Relaxed structures from a DFT study of Mo on Si's site at the 30° Shockley partial in Si (Fd-3m)

They can include metastable forms and reference structures, such as a clean host or a free molecule. Learned potentials proposed many of the starting structures, and made any amorphous part.

The defect in the dipole's cell (MoSi575), relaxed in r2SCAN:
576
Lattice="20.5541 -18.8822 0.9265 19.5229 18.8822 -0.7957 0 0 15.3992" pbc="T T T"
Si 11.99 9.046 -0.32
Si 27.575 9.8 -0.274
Si 16.497 5.896 -0.151
Si 25.381 6.671 -0.171
Si 25.362 9.017 -0.185
Si 14.222 9.847 -0.22
Si 14.241 12.228 -0.213
Si 16.549 3.538 -0.081
Si 23.222 3.529 -0.061
Si 23.171 5.882 -0.12
Si 18.723 6.672 -0.121
Si 18.705 9.029 -0.141
Si 20.93 9.808 -0.136
Si 20.939 12.165 -0.112
Si 23.16 12.947 -0.136
Si 16.494 12.97 -0.129
Si 16.546 15.328 -0.065
Si 23.196 15.304 -0.073
Si 21.015 2.741 -0.038
Si 18.794 16.112 -0.032
Si 12.382 -0.414 0.141
Si 18.919 -0.399 0.087
Si 25.529 -0.416 0.101
Si 14.553 0.39 0.072
Si 21.127 0.387 0.07
Si 19.046 -2.754 0.186
Si 27.678 0.463 0.154
Si 12.424 -2.784 0.265
Si 25.758 -2.756 0.271
Si 28.09 -6.654 0.416
Si 10.29 -6.046 0.43
Si 10.286 -3.736 0.433
Si 8.053 -6.747 0.549
Si 30.323 -5.83 0.523
Si 30.343 -3.443 0.486
Si 5.882 -2.78 0.666
Si 32.598 -2.692 0.831
Si 5.959 -0.397 0.842
Si 3.797 0.409 0.929
Si 39.538 -0.402 1.043
Si 37.339 0.401 1.085
Si 4.068 2.764 1.155
Si 6.335 3.531 1.24
Si 32.796 -0.359 1.255
Si 6.378 5.896 1.318
Si 33.098 3.597 1.417
Si 33.124 5.933 1.464
Si 8.627 6.652 1.52
Si 30.887 2.849 1.616
Si 28.718 6.652 1.572
Si 28.699 9.004 1.609
Si 10.876 9.847 1.585
Si 9.191 -0.63 1.715
Si 10.952 2.695 1.681
Si 13.134 5.889 1.681
Si 26.499 5.906 1.749
Si 15.35 9.051 1.722
Si 24.254 9.798 1.75
Si 13.174 3.523 1.765
Si 26.533 3.564 1.815
Si 19.84 5.884 1.814
Si 15.363 6.684 1.753
Si 22.058 6.665 1.805
Si 22.037 9.018 1.787
Si 17.587 9.818 1.778
Si 24.255 12.146 1.771
Si 17.603 12.178 1.799
Si 19.835 12.957 1.82
Si 17.677 2.748 1.869
Si 24.34 2.748 1.869
Si 19.894 3.529 1.877
Si 19.886 15.314 1.885
Si 22.114 16.107 1.873
Si 15.599 -0.402 2.045
Si 22.238 -0.403 2.012
Si 28.814 -0.386 2.039
Si 11.249 0.367 2.037
Si 17.804 0.393 2.01
Si 24.428 0.394 2.005
Si 17.955 -16.116 2.075
Si 20.184 -15.321 2.064
Si 20.235 -12.965 2.141
Si 20.176 -3.539 2.12
Si 15.725 -2.758 2.131
Si 22.393 -2.754 2.132
Si 15.814 -12.168 2.193
Si 22.466 -12.18 2.163
Si 15.817 -9.82 2.222
Si 22.482 -9.821 2.196
Si 18.033 -9.032 2.188
Si 24.715 -9.042 2.247
Si 18.011 -6.679 2.179
Si 24.704 -6.68 2.231
Si 13.569 -5.919 2.237
Si 20.228 -5.894 2.173
Si 13.527 -3.563 2.191
Si 26.895 -3.531 2.242
Si 11.389 -9.091 2.333
Si 26.935 -5.892 2.313
Si 9.173 -2.891 2.325
Si 29.117 -2.714 2.334
Si 30.883 0.609 2.279
Si 29.201 -9.846 2.407
Si 11.376 -6.748 2.362
Si 31.453 -6.654 2.474
Si 6.947 -5.969 2.493
Si 6.965 -3.628 2.541
Si 33.7 -5.893 2.652
Si 33.752 -3.531 2.723
Si 7.26 0.361 2.694
Si 36.018 -2.767 2.806
Si 2.722 -0.406 2.842
Si 0.532 0.401 2.885
Si 36.289 -0.413 3.012
Si 34.123 0.389 3.089
Si 7.479 2.704 3.148
Si 34.198 2.765 3.287
Si 32.026 6.708 3.41
Si 9.749 3.434 3.537
Si 29.793 3.704 3.52
Si 9.753 5.828 3.479
Si 29.787 6.01 3.534
Si 11.991 9.039 3.538
Si 11.987 6.656 3.582
Si 14.231 9.82 3.645
Si 27.592 9.781 3.568
Si 14.317 2.74 3.732
Si 27.65 2.775 3.731
Si 16.489 5.897 3.7
Si 23.18 5.886 3.73
Si 18.718 6.671 3.73
Si 25.39 6.68 3.682
Si 18.702 9.03 3.708
Si 25.368 9.026 3.666
Si 20.929 9.81 3.714
Si 14.256 12.187 3.662
Si 20.943 12.168 3.737
Si 16.498 12.958 3.731
Si 23.167 12.951 3.712
Si 21.021 2.746 3.814
Si 16.541 3.535 3.772
Si 23.229 3.533 3.791
Si 16.557 15.316 3.802
Si 23.214 15.308 3.772
Si 18.796 16.108 3.828
Si 18.944 -0.394 3.937
Si 21.142 0.393 3.931
Si 27.687 0.411 3.914
Si 21.276 -16.114 3.981
Si 16.882 -15.315 4.027
Si 23.519 -15.322 4.013
Si 19.056 -2.749 4.036
Si 12.231 -0.432 4.047
Si 25.518 -0.398 3.955
Si 14.444 0.388 3.954
Si 16.916 -12.96 4.099
Si 23.575 -12.962 4.09
Si 19.135 -12.173 4.076
Si 19.143 -9.817 4.11
Si 21.367 -9.034 4.118
Si 21.347 -6.677 4.107
Si 16.901 -5.895 4.106
Si 23.572 -5.898 4.14
Si 16.848 -3.542 4.056
Si 23.521 -3.541 4.081
Si 12.418 -2.781 4.122
Si 25.74 -2.745 4.128
Si 25.818 -12.187 4.16
Si 12.508 -9.844 4.236
Si 25.842 -9.819 4.186
Si 14.712 -9.036 4.157
Si 14.692 -6.687 4.153
Si 28.082 -9.037 4.305
Si 28.091 -6.658 4.262
Si 10.249 -5.929 4.285
Si 10.228 -3.566 4.295
Si 30.346 -3.45 4.312
Si 8.053 -6.749 4.396
Si 30.329 -5.836 4.36
Si 5.922 -2.802 4.51
Si 32.636 -2.729 4.641
Si 6.135 -0.437 4.631
Si 3.927 0.389 4.734
Si 30.947 0.607 4.73
Si 39.514 -0.406 4.93
Si 33.007 -0.401 4.992
Si 37.33 0.4 4.982
Si 4.085 2.755 4.994
Si 6.348 3.519 5.073
Si 33.139 3.612 5.235
Si 6.385 5.889 5.16
Si 33.142 5.948 5.31
Si 30.939 2.863 5.353
Si 8.631 6.65 5.366
Si 10.872 9.855 5.437
Si 10.923 2.68 5.547
Si 13.125 5.876 5.539
Si 28.701 6.71 5.502
Si 28.691 9.045 5.5
Si 13.158 3.506 5.621
Si 26.5 5.901 5.602
Si 15.358 6.671 5.612
Si 15.351 9.037 5.586
Si 22.037 9.018 5.637
Si 17.588 9.811 5.632
Si 24.253 9.8 5.6
Si 24.25 12.146 5.626
Si 29.007 -0.347 5.739
Si 24.344 2.749 5.725
Si 17.681 2.752 5.716
Si 19.898 3.532 5.727
Si 26.542 3.549 5.655
Si 19.842 5.887 5.664
Si 22.061 6.665 5.654
Si 17.609 12.17 5.655
Si 19.841 12.954 5.672
Si 19.895 15.312 5.737
Si 22.125 16.107 5.719
Si 17.829 0.398 5.844
Si 17.962 -16.113 5.934
Si 20.188 -15.316 5.922
Si 15.633 -0.399 5.857
Si 22.248 -0.398 5.88
Si 24.443 0.398 5.872
Si 20.238 -12.959 5.995
Si 15.828 -12.156 6.039
Si 22.467 -12.172 6.016
Si 22.487 -9.812 6.047
Si 18.038 -9.026 6.041
Si 18.013 -6.673 6.034
Si 20.23 -5.889 6.027
Si 13.536 -3.56 6.041
Si 20.175 -3.535 5.975
Si 15.733 -2.755 5.974
Si 22.391 -2.751 5.987
Si 11.092 0.345 5.987
Si 15.824 -9.809 6.073
Si 24.721 -9.031 6.098
Si 24.714 -6.667 6.079
Si 13.577 -5.913 6.083
Si 26.92 -3.507 6.082
Si 11.39 -9.076 6.167
Si 11.381 -6.74 6.168
Si 26.948 -5.874 6.156
Si 29.154 -2.681 6.159
Si 29.201 -9.847 6.256
Si 31.445 -6.642 6.328
Si 9.147 -2.884 6.302
Si 6.945 -5.981 6.35
Si 6.949 -3.639 6.42
Si 33.696 -5.896 6.506
Si 33.747 -3.535 6.572
Si 2.783 -0.405 6.647
Si 7.095 0.39 6.646
Si 36.007 -2.763 6.658
Si 0.592 0.4 6.706
Si 36.207 -0.401 6.889
Si 9.144 -0.629 6.957
Si 34.023 0.429 6.964
Si 7.449 2.723 7.019
Si 34.177 2.788 7.14
Si 9.745 5.835 7.334
Si 32.034 6.71 7.26
Si 9.733 3.444 7.394
Si 29.866 3.536 7.363
Si 29.837 5.892 7.38
Si 11.982 6.661 7.434
Si 11.989 9.045 7.389
Si 27.579 9.796 7.443
Si 25.384 6.676 7.528
Si 25.363 9.021 7.515
Si 14.227 9.83 7.5
Si 14.25 12.202 7.521
Si 14.33 2.739 7.58
Si 27.673 2.771 7.568
Si 16.548 3.538 7.622
Si 23.228 3.529 7.643
Si 16.496 5.897 7.553
Si 23.175 5.882 7.583
Si 18.723 6.673 7.582
Si 18.705 9.03 7.562
Si 20.93 9.809 7.566
Si 20.939 12.166 7.591
Si 23.161 12.949 7.566
Si 16.497 12.962 7.58
Si 23.195 15.305 7.63
Si 27.867 0.426 7.674
Si 21.02 2.743 7.665
Si 16.553 15.32 7.653
Si 18.8 16.11 7.676
Si 21.293 -16.114 7.827
Si 12.38 -0.415 7.843
Si 18.929 -0.393 7.801
Si 25.654 -0.385 7.768
Si 14.55 0.39 7.775
Si 21.141 0.391 7.794
Si 16.874 -15.313 7.88
Si 23.533 -15.323 7.855
Si 23.582 -12.962 7.936
Si 19.136 -12.171 7.928
Si 16.843 -3.537 7.91
Si 23.537 -3.53 7.928
Si 19.052 -2.748 7.89
Si 16.916 -12.957 7.95
Si 25.825 -12.189 8.005
Si 19.148 -9.814 7.961
Si 25.846 -9.818 8.033
Si 14.709 -9.037 8.01
Si 21.371 -9.029 7.969
Si 14.684 -6.687 8.007
Si 21.356 -6.671 7.957
Si 16.895 -5.891 7.959
Si 23.582 -5.888 7.987
Si 12.424 -2.784 7.967
Si 25.763 -2.735 7.969
Si 12.496 -9.827 8.087
Si 28.091 -6.647 8.11
Si 10.291 -6.047 8.133
Si 10.286 -3.736 8.134
Si 28.084 -9.031 8.153
Si 30.32 -5.808 8.214
Si 30.345 -3.409 8.162
Si 8.055 -6.749 8.257
Si 5.883 -2.783 8.366
Si 32.625 -2.703 8.478
Si 5.956 -0.399 8.543
Si 3.793 0.408 8.633
Si 39.562 -0.405 8.753
Si 37.374 0.398 8.798
Si 32.913 -0.376 8.862
Si 4.067 2.764 8.856
Si 6.335 3.532 8.94
Si 6.378 5.899 9.018
Si 33.13 3.607 9.109
Si 33.142 5.941 9.163
Si 8.627 6.656 9.22
Si 30.932 2.845 9.319
Si 28.725 6.658 9.332
Si 28.702 9.009 9.341
Si 10.871 9.863 9.286
Si 9.188 -0.63 9.414
Si 10.95 2.695 9.382
Si 13.134 5.887 9.383
Si 26.507 5.902 9.438
Si 15.352 9.046 9.437
Si 13.172 3.522 9.466
Si 26.547 3.558 9.487
Si 19.841 5.884 9.515
Si 15.363 6.681 9.461
Si 22.059 6.665 9.506
Si 22.038 9.018 9.488
Si 17.587 9.818 9.483
Si 24.255 9.797 9.451
Si 24.255 12.146 9.473
Si 17.603 12.178 9.508
Si 19.836 12.957 9.525
Si 17.678 2.747 9.569
Si 24.359 2.744 9.567
Si 19.896 3.529 9.577
Si 19.886 15.314 9.594
Si 22.114 16.108 9.578
Si 15.598 -0.402 9.747
Si 22.316 -0.393 9.715
Si 28.927 -0.312 9.689
Si 11.246 0.366 9.738
Si 17.803 0.393 9.714
Si 24.542 0.395 9.7
Si 17.97 -16.116 9.777
Si 20.194 -15.318 9.766
Si 20.24 -12.96 9.844
Si 20.186 -3.53 9.823
Si 15.725 -2.757 9.832
Si 22.406 -2.746 9.834
Si 15.827 -12.159 9.892
Si 22.471 -12.175 9.864
Si 15.825 -9.811 9.923
Si 22.488 -9.813 9.897
Si 18.04 -9.025 9.889
Si 24.722 -9.03 9.947
Si 18.019 -6.672 9.881
Si 24.713 -6.665 9.928
Si 13.571 -5.916 9.942
Si 20.237 -5.885 9.875
Si 13.528 -3.561 9.893
Si 26.906 -3.504 9.941
Si 31.045 0.589 9.869
Si 11.391 -9.085 10.046
Si 26.946 -5.872 10.007
Si 9.173 -2.891 10.025
Si 29.128 -2.652 10.017
Si 29.201 -9.841 10.106
Si 11.377 -6.744 10.069
Si 31.445 -6.629 10.171
Si 6.948 -5.969 10.198
Si 6.965 -3.628 10.243
Si 33.687 -5.857 10.362
Si 33.705 -3.479 10.427
Si 7.259 0.362 10.393
Si 35.998 -2.756 10.507
Si 2.721 -0.405 10.552
Si 0.531 0.401 10.6
Si 36.302 -0.411 10.721
Si 34.138 0.388 10.765
Si 7.479 2.705 10.848
Si 34.211 2.757 10.979
Si 32.032 6.686 11.115
Si 9.748 3.436 11.237
Si 9.753 5.831 11.178
Si 11.99 9.045 11.235
Si 29.856 3.58 11.274
Si 29.825 5.918 11.264
Si 11.986 6.66 11.28
Si 14.224 9.839 11.348
Si 27.59 9.786 11.284
Si 14.317 2.739 11.432
Si 27.658 2.823 11.412
Si 16.491 5.892 11.402
Si 23.183 5.882 11.428
Si 18.719 6.671 11.43
Si 25.394 6.67 11.376
Si 18.704 9.029 11.409
Si 25.37 9.019 11.364
Si 20.93 9.809 11.414
Si 14.241 12.215 11.365
Si 20.945 12.167 11.438
Si 16.49 12.969 11.433
Si 23.169 12.95 11.412
Si 21.027 2.743 11.51
Si 16.541 3.532 11.472
Si 23.236 3.528 11.485
Si 16.536 15.329 11.505
Si 23.217 15.308 11.474
Si 18.782 16.112 11.53
Si 18.959 -0.396 11.629
Si 21.164 0.39 11.614
Si 27.855 0.506 11.624
Si 21.278 -16.113 11.686
Si 16.888 -15.313 11.724
Si 23.521 -15.32 11.715
Si 19.056 -2.751 11.735
Si 12.227 -0.432 11.747
Si 25.664 -0.384 11.67
Si 14.439 0.387 11.653
Si 16.916 -12.963 11.8
Si 23.578 -12.959 11.792
Si 19.136 -12.171 11.779
Si 19.146 -9.815 11.811
Si 21.371 -9.027 11.819
Si 21.357 -6.67 11.808
Si 16.9 -5.899 11.806
Si 23.585 -5.884 11.841
Si 16.848 -3.545 11.756
Si 23.539 -3.525 11.783
Si 12.416 -2.78 11.823
Si 25.767 -2.732 11.835
Si 25.819 -12.182 11.86
Si 12.509 -9.861 11.941
Si 25.844 -9.813 11.886
Si 14.71 -9.047 11.86
Si 14.692 -6.695 11.855
Si 28.083 -9.03 12.004
Si 28.082 -6.646 11.961
Si 10.247 -5.927 11.989
Si 10.227 -3.564 11.997
Si 30.311 -3.405 12.016
Si 8.051 -6.746 12.104
Si 30.312 -5.817 12.059
Mo 30.502 -0.54 12.087
Si 5.922 -2.798 12.209
Si 32.529 -2.563 12.294
Si 6.137 -0.434 12.332
Si 3.93 0.391 12.437
Si 39.494 -0.402 12.644
Si 32.817 -0.15 12.641
Si 37.302 0.408 12.701
Si 4.086 2.756 12.696
Si 6.349 3.522 12.773
Si 30.866 2.256 12.949
Si 33 3.421 12.916
Si 6.387 5.892 12.859
Si 33.076 5.81 13.002
Si 8.632 6.655 13.064
Si 10.872 9.865 13.129
Si 10.924 2.681 13.246
Si 13.125 5.877 13.235
Si 28.714 6.671 13.198
Si 28.697 9.017 13.199
Si 13.158 3.507 13.319
Si 26.5 5.898 13.301
Si 15.357 6.674 13.309
Si 15.35 9.041 13.279
Si 22.037 9.016 13.335
Si 17.586 9.814 13.329
Si 24.254 9.795 13.298
Si 24.251 12.142 13.325
Si 17.683 2.748 13.414
Si 24.344 2.747 13.423
Si 19.899 3.529 13.422
Si 26.538 3.55 13.354
Si 19.843 5.884 13.361
Si 22.061 6.663 13.35
Si 17.607 12.174 13.35
Si 19.839 12.956 13.369
Si 19.892 15.314 13.432
Si 22.123 16.108 13.416
Si 17.828 0.394 13.531
Si 24.467 0.393 13.543
Si 17.955 -16.107 13.638
Si 20.185 -15.314 13.624
Si 15.633 -0.402 13.55
Si 22.262 -0.403 13.561
Si 20.238 -12.957 13.696
Si 15.774 -12.232 13.737
Si 22.468 -12.168 13.716
Si 22.491 -9.807 13.747
Si 18.015 -9.056 13.74
Si 18.002 -6.695 13.733
Si 20.221 -5.902 13.725
Si 13.534 -3.564 13.74
Si 20.171 -3.544 13.673
Si 15.73 -2.758 13.672
Si 22.389 -2.757 13.684
Si 11.093 0.347 13.687
Si 15.795 -9.864 13.772
Si 24.726 -9.022 13.799
Si 24.724 -6.654 13.782
Si 13.575 -5.919 13.782
Si 26.955 -3.476 13.779
Si 28.931 -0.222 13.77
Si 11.389 -9.087 13.866
Si 11.38 -6.748 13.868
Si 26.962 -5.853 13.864
Si 29.205 -2.602 13.917
Si 29.202 -9.841 13.954
Si 31.439 -6.626 14.021
Si 6.941 -5.972 14.05
Si 9.147 -2.88 14.002
Si 6.948 -3.632 14.12
Si 33.667 -5.813 14.18
Si 33.678 -3.411 14.249
Si 2.781 -0.405 14.347
Si 7.098 0.392 14.346
Si 35.972 -2.737 14.353
Si 0.588 0.401 14.407
Si 36.116 -0.379 14.589
Si 9.147 -0.627 14.658
Si 33.891 0.447 14.699
Si 7.451 2.724 14.718
Si 34.142 2.789 14.844
Si 32.014 6.659 14.944
Si 29.893 3.36 14.957
Si 9.747 5.837 15.032
Si 29.844 5.771 15.041
Si 9.735 3.446 15.092
Si 11.983 6.662 15.128
Si 14.33 2.739 15.277
Si 27.647 2.794 15.292
Si 21.291 -16.113 15.528
Si 16.849 -15.318 15.578
Si 23.531 -15.322 15.555
Si 16.901 -12.968 15.65
Si 23.582 -12.962 15.635
Si 19.124 -12.178 15.626
Si 16.838 -3.546 15.607
Si 23.53 -3.542 15.624
Si 25.824 -12.191 15.704
Si 19.14 -9.823 15.659
Si 25.846 -9.82 15.733
Si 14.696 -9.061 15.705
Si 21.364 -9.036 15.667
Si 14.677 -6.705 15.703
Si 21.349 -6.679 15.656
Si 16.887 -5.903 15.656
Si 23.575 -5.897 15.689
Si 12.487 -9.865 15.779
Si 28.083 -9.035 15.853
